Calculated properties

[a calculation of effective masses (r²SCAN on HSE06+D3's structure, without spin-orbit coupling)] Te2IBr (C2/m): minimum eigenvalue of the hole effective-mass tensor = 0.47 m₀, hole effective mass in the heaviest direction = 2.43 m₀, vertical energy spacing from the valence band edge to the next band below = 0.17 eV, smallest splitting between the lowest and next conduction bands near the conduction band minimum = 0.23 eV, minimum splitting between the top two valence bands near the VBM = 0.09 eV, mean m* of the heavier charge carrier (r²SCAN) = 0.85 m₀
[r²SCAN] Sr2RhSbO6 (R-3, no. 148): formation energy per atom = -2.1 eV/atom
[r²SCAN+rVV10] ilmenite CdSnO3: net spin moment = 0.0 μ_B/atom
[r²SCAN] spinel MgRh2O4 (Fd-3m), temperature: 300: largest principal value of the r2SCAN BTE lattice thermal conductivity tensor at 300 K = 55.83 W/m-K, isotopically pure average lattice thermal conductivity at 300 K (r2SCAN, BTE) = 56.12 W/m-K, relative weight of four-phonon processes in the scattering of heat-conducting phonons at 300 K (r2SCAN Boltzmann transport) = 3 %, MFP below which phonons contribute 50% of κ_lat at 300 K (r²SCAN, BTE) = 205.2 nm
[r²SCAN+D4] BiBr3 (R-3, no. 148): formation energy per atom = -0.8 eV/atom; vs measured: BiBr3 (P21/c): formation enthalpy = -276.1 kJ/mol (298 K)
[r²SCAN] Sr2GeSiC6 (P-6m2): net spin moment = 0.0 μ_B/atom
[PBEsol, Reuss's bound at 300 K] Ho2O2(CN2) (P-3m1, no. 164): PBEsol-calculated K_Reuss at 300 K = 130 GPa
[DD-r²SCANH with spin-orbit coupling] YbZrO3 (R3c, no. 161): theoretical energy gap = 1.1 eV